When Pb3GeSi6 (R3m) is calculated with r²SCAN+SOC (remark: doubtful), the average DOS within approximately ±0.2 eV of the Fermi level is 0.117 states/eV per atom.
We ran r2SCAN on AlGaIn2N4 (Pm) and found that its cell volume per atom is 13.1 Å³ per atom.
We ran PET-OMat-S (machine-learned potential) on NiIrCo6 (P-6m2) and found that its single-crystal elastic constant C44 is 84.26 GPa, its ν_H is 0.270, its speed of sound (longitudinal, polycrystalline) is 5.257 km s⁻¹, its isotropic aggregate V_S is 2.949 km s⁻¹ and its θ_D from elastic constants is 434.4 K.
When Ag2K3Rb3O2 (P-4m2) is calculated with PBE, the ρ_calc is 3.037 g/cm^3, the mean nearest-neighbour distance is 2.975 angstrom, the lattice parameter a is 5.544 angstrom, the unit-cell parameter c is 11.06 angstrom and the ⟨d⟩ from the Ag site to its 12 NNs is 3.917 angstrom.
When SnZrSe4 (C2/m) (uniaxial strain ε = +1% along [001]) is calculated with r²SCAN+D3(BJ), the lattice parameter a is 13.90 angstrom, the length of lattice vector b is 3.787 angstrom, the unit-cell parameter c is 6.755 angstrom, the ρ_calc is 5.552 g/cm^3, the mean nearest-neighbour distance is 2.690 angstrom and the shortest center-to-vertex distance in the Se coordination polyhedron is 2.685 angstrom.
When InGaN2 (P3m1) (+1% uniaxial strain along [0001]) is calculated with revPBE (remark: doubtful: the gap is so narrow that the bands may be inverted), the electron effective mass m* is 0.05 m₀.
When a sheet of SnBiSbS4 is calculated with HSEsol, the calculated minimum direct band gap is 1.204 eV.
We ran PBEsol on WTiO5 (Amm2) (biaxially strained by +3.6% in the (001) plane, cell otherwise fixed) and found that its strain-induced change in total energy is 55.10 meV per atom and its half-trace of the in-plane stress tensor (compression negative) is 17.66 GPa.
We ran LDA on BiPN2Cl4 (Cm) (remark: doubtful) and found that its electron effective mass m* is 1.55 m₀.
We ran PBE on AlGaIn2P4 (R3m) (uniaxial strain ε = -2.4% along [11-20]) and found that its direction-averaged hole mass m_h (harmonic mean) is 0.197 m₀, its strain-induced change in total energy is 4.452 meV per atom and its uniaxial stress σ (positive in tension) is -2.520 GPa.
When SnGeO4 (Pmn2_1) (uniaxial strain ε = +1% along [100]) is calculated with PBE, the electron effective mass m* is 0.17 m₀.
We ran MACE-MPA-0 (machine-learned potential) on MoNiP2 (P-3m1) (+1.6% biaxial strain in the (0001) plane, other dimensions held) and found that its strain-induced change in total energy is 7.423 meV per atom and its half-trace of the in-plane stress tensor (compression negative) is 5.243 GPa.